We ran DFT-r2SCAN on a Si vacancy near the interface of nitrided SiO2 on 4H-SiC(11-20) (2.2 Å into the 4H-SiC from interface 1) (remark: one site in one model; a nearby site is lower; a lower state of another sort isn't counted; the same calculation in HSE06 missed its lab check) and found that its thermodynamic transition level ε(-2/-3) relative to the 4H-SiC valence band maximum is 2.58 eV.